hafnia (No. 137), cobalt interstitial (Coᵢ) / HSE06 (remark: this charge state isn't settled) / nearest-neighbor Co-O distance (charge state -3) 1.91 Å
the aqueous equilibrium [Sn(C2H6O7P2)(OH)(H2O)]⁻ ⇌ [Sn(C2H4O7P2)(H2O)2]²⁻ + H⁺, ligand, in any protonation state: 1-hydroxyethane-1,1-diphosphonate / ωB97M-V/SMD//B3LYP-D4 with no outer waters and a literature proton hydration energy (remark: this method missed its lab check; the method's mean absolute error on like measurements is 4.1 log units) / −log₁₀ Ka (T = 25 °C) 7.0 / standard Gibbs energy of reaction (ΔrG°) at 25 °C 40.0 kJ mol⁻¹
polar orthorhombic (Pca21) Hf0.5Zr0.5O2, clamped to the polar phase's (101) plane at -2% biaxial strain, in its own lowest orientation, one quasi-random Hf16Zr16O64 cell / r²SCAN+rVV10 / mean Hf charge state from Bader partitioning, positive for electron loss 2.73 e / mean Zr charge state from Bader partitioning, positive for electron loss 2.69 e / mean O charge state from Bader partitioning, positive for electron loss -1.35 e
tungsten vacancy close to the a-HfO₂/ML-WSe₂ interface, 3.2 Å into the monolayer WSe2 from interface 1, at a site bonded to 6 Se / HISS (remark: one site in one model; the carrier is trapped on other atoms nearby; the defect moves or rebonds away from this site; the same calculation in HSE06 missed its lab check) / ε(+2/+1) − E_VBM (monolayer WSe₂) 0.23 eV / ε(+1/-1) − E_VBM (monolayer WSe₂) 0.67 eV
OH adsorbate on a GaN(101̄0) slab whose top Ga each carry one F and whose top N each carry one H, coverage 1.01 per nm², intact / r²SCAN+rVV10 (remark: not checked against measurements; a bond of the surface opens) / adsorption energy (negative if bound) -0.80 eV
orthorhombic-phase Hf₀.₅Zr₀.₅O₂ layer contacted on both sides by tungsten (001), O atom (bonded to 2 Zr at 2.13 to 2.31 Å and 2 Hf at 2.17 to 2.30 Å; 3.5 Å from the defect's centre; 4.1 Å into the orthorhombic Hf0.5Zr0.5O2 from the electrode's outer plane that the polarization points away from) at interstitial H (1.5 Å into the orthorhombic Hf0.5Zr0.5O2 from the electrode's outer plane that the polarization points away from) in a stack / LAK ΔSCF on r²SCAN geometries (remark: atoms' shifts narrowly missed their lab check; one small model of the interface; the shift's zero is unsure by a few tenths of an eV) / O 1s core-level binding-energy shift relative to the mean line 3 to 5.5 Å from the metal in the defect-free orthorhombic Hf₀.₅Zr₀.₅O₂ -0.11 eV
(2×1)-reconstructed Ge(100) surface with one Ge–OH and one Ge–H per dimer, all Ge–OH on the same side of the row, F atom (in ClF, which has no bond to the surface; bonded to Cl; accepting an H bond from O) of reacted ClF3 (split into ClF (with no bond to the surface) and 2 × F (on Ge)), coverage 0.78 per nm² / r²SCAN+rVV10 (remark: other products may be lower) / bond distance R(F–Cl) 1.68 Å / H···A distance as acceptor A in O–H···A 1.95 Å / vertical distance above the highest heavy atom of the adsorbate-free surface 1.8 Å
HCOOH* dissociating to HCO* + OH* on Ir(211) carrying 1.6 preadsorbed (EtCp) per square nanometre, 1.82 nm² cell / harmonic transition-state theory on rev-vdW-DF2 (remark: this method missed its lab check on clean surfaces' barriers) / log10 of the forward rate constant in s⁻¹ at 200 °C 6.8 / log10 of the forward rate constant in s⁻¹ at 300 °C 7.8 / log10 of the forward rate constant in s⁻¹ at 400 °C 8.5 / log10 kb (s⁻¹ per site, unit coverages) at 300 °C 0.4
decomposition of surface-bound SiH₄ to surface-bound SiH₃ and H on Ru(101̄5) with 5.9 coadsorbed Si atoms per nm², 1.35 nm² cell / harmonic transition-state theory on rev-vdW-DF2 (remark: this method missed its lab check on clean surfaces' barriers; no saddle was found on the path) / log10 kb (s⁻¹ per site, unit coverages) at 300 °C 4.0 / log10 γ at 300 °C, γ = reaction probability per gas-surface collision 0.0
β-Si3N4(0001) with 6.0 OH and 6.0 NH per nm², surface O atom (bonded to H and Si, and to Mg of the adsorbate; donating an H bond to N; level with the adsorbate-free surface's top heavy atom) beside intact adsorbed MgCp2, coverage 0.67 per nm² / r²SCAN ΔSCF on r²SCAN+rVV10 geometries (remark: its lab check passed, but had no case like this; the surface is metastable, as it has a lower form) / O 1s BE (vs. E_vac of the adsorbate-free surface, one-point calibration to experiment) 538.04 eV
Zr₂Al₂O₇ in the amorphous state, reaction Al-O + H2 → Al-H + H-O of one molecule with one Al-O bond, at one 1.73 Å bond picked as typical, with the attacked Al bonded to 4 O, and the leaving O to 2 Al and 1 Zr at angles of 117° and 130° to the bond, at the transition state / r²SCAN+rVV10 (remark: a learned potential made the glass; other bonds change too; the attacked bond doesn't fully break) / Al–O distance for the scissile bond (attacked to departing atom) 1.81 Å / separation between the Al under attack and the incoming molecule's attacking H 2.09 Å / attacking hydrogen–transferred hydrogen separation 1.41 Å / r(leaving O···transferred H) 1.01 Å
zirconium carbide (No. 225), Os impurity, rich limits set by the pure elements or spontaneous vacancies, ignoring other compounds / PBEsol on r²SCAN geometries (remark: the same calculation in r2SCAN missed its lab check) / activation energy for C-vacancy-mediated diffusion at equilibrium under Zr-rich conditions, referenced to the most stable site 4.37 eV / equilibrium activation energy Q for diffusion via C vacancies in the C-rich limit, measured from its lowest-energy site 7.27 eV
amorphous 1:4:1 indium-gallium-zinc oxide, Ga atom (bonded to 5 O; 3.48 Å from the defect) at an O vacancy (charge 0; the missing O was bonded to 1 In, 2 Ga and 1 Zn; nearest metals Ga at 1.5 Å, Zn at 1.7 Å, Ga at 2.3 Å, In at 2.3 Å and Ga at 3.5 Å) / HSE06 on r²SCAN geometries (remark: such values missed their lab check; a learned potential made the glass) / NQCC C_Q for Ga-71 25.1 MHz
hydroxylated α-Al2O3(0001), with 5.1 terminal OH and 5.1 bridging OH per nm², Si atom (in C3H9Si; bonded to 3 C, and to O of the surface) of reacted SiMe3Cl (split into C3H9Si (on O) and Cl (on Al)), coverage 0.73 per nm² / r²SCAN ΔSCF on r²SCAN+rVV10 geometries (remark: not checked against measurements; other products may be lower) / Si 2p3/2 BE shift referenced to Si attached to 3 C and one Cl in chlorotrimethylsilane vapor 0.51 eV / ΔEIS(Si 2p3/2) relative to Si bonded to 3 C and Cl in gaseous SiMe3Cl 1.13 eV / ΔBE_FS(Si 2p3/2) vs. Si bonded to 3 C and Cl in gas-phase (CH3)3SiCl -0.62 eV
Ge dangling bond (backed by three O) with added Cl near the interface of nitrided GeO2 on Ge(001), 5.1 Å into the amorphous GeO2 from interface 1 / HISS (remark: one site in one model; the defect moves or rebonds away from this site; the site was built around H, so may be tight; a lower structure may be missing; not checked against measurements) / energy gained on binding a free chlorine atom when the Fermi level lies at the valence band maximum of germanium 3.41 eV
reaction Zr(cyclo[C(CH2)CHCHCHCH])(CH3O)(MeCp)(CH3)* → Zr(CH3O)(MeCp)(CH3)* + cyclo[C(CH2)CHCHCHCH]* on Al-terminated D023-ZrAl3(110) / r²SCAN+rVV10//rev-vdW-DF2 (remark: this method puts whole depositions too far uphill) / ΔE_rxn (species adsorbed separately) -0.41 eV
vanadium aluminum carbide (No. 194), Cl at a vacancy trap on the C sublattice, Cl next to 6 V / RPBE on rescaled r²SCAN geometries (remark: not checked against measurements) / ZPE-uncorrected E_bind(Cl_i–vacancy) with attraction taken as positive 1.78 eV / zero-point-corrected vacancy binding energy E_bind of interstitial Cl (ZPE from r2SCAN, positive when binding is favorable) 1.76 eV
interstitial H near the interface of SiO2 on relaxed Si0.5Ge0.5(001), 0.3 Å into the Si0.5Ge0.5 from interface 1, bonded to 2 Si at charge +1, bonded to 1 Si at charge -1 / HSE06 (remark: one site in one model) / net spin magnetic moment in charge state -1 0.00 μB / d(H–Si), shortest bond of the H atom, q = -1 1.520 Å / IAO charge of the H atom, charge state -1 -0.19 e
rhodium metal (No. 225), in compression along [110], other stresses relaxed / r2SCAN / small-strain Young's modulus 432 GPa
the aqueous cleavage of the Si-N bond of Si(OH)F2-NHSiH3 (a cluster model of silicon nitride) by HO2⁻ (keeping its O-O bond), 3 further explicit waters, etchant at 1 mol/L, associative path / DLPNO-CCSD(T)/CBS//B3LYP-D4 plus ωB97M-V/SMD solvation (remark: this method missed its lab check) / Gibbs free energy change from the separated reactants to the product complex at 25 °C -54.7 kJ mol⁻¹
initially bare W(110), then modified (added O: 10.6 per nm²), recoil ejection of O from the surface, kick along the outward normal to the O atom, which has 3 O-W bonds to the surface and is outermost, 0.85 nm² cell at 0 K / r²SCAN+rVV10 on r²SCAN geometries (remark: the same calculation in r2SCAN missed its lab check on differences between elements' cohesive energies) / energy to remove a neutral O atom to infinity without relaxation 7.20 eV
hafnium silicate (No. 141), vanadium atom occupying a hafnium lattice site, charge 0, spin 1/2, about D2d symmetry, nucleus: O with 1 Si at 1.63 Å and 2 Hf at 2.12 to 2.26 Å, 4.33 Å from the atom with the most spin, mean of 8 alike / r²SCAN on HSE06 geometries (remark: in a test radical the isotropic part was over 25% off the all-electron value) / ¹⁷O Fermi contact term -0.29 MHz / ¹⁷O anisotropic HFCC A_aniso (A∥ = A_iso + 2A_aniso) -0.20 MHz
F-terminated 4H-SiC(0001̄) (one F per surface C atom), etch step (*Si)3CF + HF(g) → (*Si)2CHF + *SiF (HF breaking the C-Si back bond), 0.98 nm² cell / r²SCAN+rVV10 (remark: on the hexagonally stacked one of this polytype's two terraces; other bonds change too; charges from the smooth valence density) / total Bader charge of the gas-derived atoms at the transition state -0.41 e
a shorted capacitor of polar (Pca21) HfO2 (001) between W(110) electrodes, 8 cation planes thick, bcc W strained to fit the film, abrupt single-domain model, polarization counted from cubic fluorite, with 1/2 H added for each outermost cation at its top interface, polarized away from the top interface, at the interface that the polarization points away from / r²SCAN+rVV10 (remark: not checked against measurements) / interlayer spacing between the last cation layer of the film and the first electrode layer 2.85 Å / electrode rumpling (first atomic layer) 0.29 Å / σ_Bader (electrode half next to the interface) 4.43 e/nm² / average net charge on the film's outermost hydrogen atoms from Bader analysis -0.47 e / average net charge on the film's outermost oxygen atoms from Bader analysis -1.25 e / Δz_max of the film's H beyond its outermost cations 1.44 Å
reaction Ni(tmeda)Cl2* → Ni(tmeda)Cl* + Cl* on Ni/Si-terminated NiSi(111) precovered with 3.9 I per nm², 1.54 nm² cell, tmeda: tetramethylethylenediamine / optB88-vdW//rev-vdW-DF2 (remark: the same calculation in rev-vdW-DF2 missed its lab check on clean surfaces' barriers) / transition-state energy relative to the adsorbed reactant 0.35 eV
h-boron nitride, carbon–magnesium complex (CN–MgB), at the measured lattice, charge +1, spin 1/2, about Cs symmetry, nucleus: B with 2 N at 1.42 to 1.45 Å and 1 C at 1.49 Å, 2.93 Å from the atom with the most spin, mean of 2 alike / PBEsol on HSE06 geometries / ¹¹B Fermi contact term A_iso 4.30 MHz / dipolar hyperfine coupling T of ¹¹B (A∥ = a_iso + 2T) -0.94 MHz / boron-11 quadrupole coupling constant (QCC) 3.48 MHz / spin density integrated over the atom's Voronoi cell 0.003 electrons
amorphous 2:1:3 indium-gallium-zinc oxide, In atom (bonded to 6 O; 3.69 Å from the defect) at interstitial H (charge +1; as a hydroxyl; nearest metals Zn at 2.4 Å, In at 2.5 Å, Zn at 2.7 Å, In at 2.7 Å and Ga at 3.0 Å) / HSE06 on r²SCAN geometries (remark: such values missed their lab check, which had only other elements; a learned potential made the glass; includes a lasting rearrangement of the glass) / ¹¹⁵In C_Q 222 MHz
(0001)-oriented wurtzite GaN between short-circuited nitrogen-terminated VN(111) electrodes, 8 cation planes thick, rock-salt VN strained to fit the film, abrupt single-domain model / PBEsol on r²SCAN+rVV10 geometries (remark: the same calculation in HSE06 missed its lab check; an electrode reconstructed; sensitive to spin; in GaN, electron barriers came out too high and hole barriers too low) / electron barrier height for polarization directed away from the interface 0.64 eV / EC − EF at the interface that the polarisation points towards 0.88 eV / p-type SBH (polarization away from the interface) 1.28 eV / Φp (P pointing toward the interface) 1.04 eV
hydroxylated wz-ZnO(0001) (5.6 μ-OH nm⁻²), surface O atom (bonded to 2 Zn, and to Sn of the adsorbate; 0.2 Å above the adsorbate-free surface's top heavy atom) beside the adsorbed product of the step O-H* + Sn(iPr)(NMe2)3 → O-Sn(iPr)(NMe2)2* + HNMe2, coverage 0.92 per nm² / r²SCAN ΔSCF on r²SCAN+rVV10 geometries (remark: its lab check passed, but had no case like this; the slab has an unscreened polarization field; the slab's own field lowers the top's lines by roughly 0.2 eV against the substrate's; the product may have lower forms) / O 1s BE (vs. E_vac of the adsorbate-free surface, one-point calibration to experiment) 532.28 eV / O 1s relative binding energy (substrate line set to zero) -1.00 eV / initial-state part of BE(O 1s) − BE(substrate O 1s) -0.96 eV
regular As-As bond with added NH near the interface of Al2O3 on As-terminated GaAs(001), 1.0 Å into the GaAs from interface 1, the upper As-terminated (001) face of GaAs against Al2O3 / TASK (remark: one site in one model; one charge is only metastable; a lower structure may be missing; the passivant doesn't stay bonded at the defect; the defect moves or rebonds away from this site; the same calculation in HSE06 missed its lab check) / energy of the +1/0 transition level relative to the valence-band edge of GaAs -1.16 eV
single O₂ molecule + free-standing monolayer 1H-MoS₂ with two V_S, one per face, at minimum separation / r²SCAN+rVV10 (remark: r2SCAN+rVV10 missed its lab check on the few such cases measured; one such state, which may not be the lowest) / reaction energy for dissociative chemisorption from the gas phase -8.67 eV
amorphous 1:3:2 indium-gallium-zinc oxide, O atom (neighbours Ga at 1.84 Å (which has 4 O), Ga at 1.84 Å (4 O), Zn at 1.99 Å (4 O)), defect-free, quenched sample 8, 1 eV broadening, energy scale calibrated to ZnO's measured peak / r²SCAN with a full core hole (remark: such values missed their lab check; a learned potential made the glass) / X-ray absorption onset E_onset at the O K edge (0.25 Mb criterion) 532.61 eV / normalized first moment of the O K-edge XAS spectrum over 528–548 eV 538.80 eV / energy of the 1st of 2 peaks in the oxygen K-edge X-ray absorption spectrum 534.6 eV / O K-edge absorption peak energy (2nd of 2 peaks) 537.9 eV